Computed values

When (111) cleavage through a layer of substitutional Ag on Ir sites in Ir (space group Fm-3m, #225) (3.91 Ag per nm² or 1 per 4 primitive cells of the plane, neutral cell, cut between atomic planes 2.22 Å apart, with Ag on the relaxed surface after cleaving) is calculated with r²SCAN, the Bader charge on Ag is 0.21 e, the d_min(Ag-Ir) is 2.768 Å and the vertical position of Ag with respect to the outermost host atom (positive outward) is 0.52 Å.

When the band of the Si-O stretch of OH bonded to Si (mixed with the motion of the slab's own bonds; bend of OH bonded to Si; the higher in wavenumber of 2 such; 8 modes per cell) at the reacting site before the step O-MoOCl3* + H → O-MoOCl2* + HCl (earlier: MoOCl4 binds at O-H and loses Cl as HCl) on (101)-oriented alpha-cristobalite SiO2 with 4.9 Q3 Si-OH surface sites per nm² (1.6 nm² cell) is calculated with r2SCAN+rVV10 (remark: not checked against measurements), the IR intensity per cell with the field normal to the surface is 830 km/mol.

We ran r2SCAN+rVV10 on a 4-atom Pd cluster on W(110), with half a layer of O in threefold hollows (2×1) (lowest form found, unreacted with the surface) (remark: this method missed its lab check; a larger cell may hold a lower, longer shape; rests on an intact structure that is metastable against reacting with the surface) and found that its binding energy per atom relative to isolated adatoms (positive = bound) is -0.27 eV, its adatom detachment energy (one atom, final state an isolated adatom) is -1.49 eV, its binding energy per atom relative to free atoms (positive = bound) is 3.95 eV and its splitting energy into 2-atom + 2-atom adsorbed clusters is -1.36 eV.

We ran harmonic transition-state theory on RPBE//rev-vdW-DF2 on the reaction CH3CH2I* → CH3CHI* + H* on Ru(0001) precovered with 4.9 I per nm² (1.02 nm² cell) (remark: any barrier to entering the layer is left out) and found that its base-10 logarithm of the reaction probability per incident gas molecule at 300 °C, if not blocked by the layer is -20.8.